First-principles data

[rev-vdW-DF2] interstitial boron just below the Si/Ti-terminated (0001) surface of Ti5Si3, B coverage of 2.1 atoms/nm², most favorable site 2.15 to 4.3 Å beneath the surface: vertical position of B above the clean surface's outermost atoms = -3.84 Å, minimum B–Ti interatomic distance = 2.22 Å, net charge on boron (Bader partitioning) = -1.61 e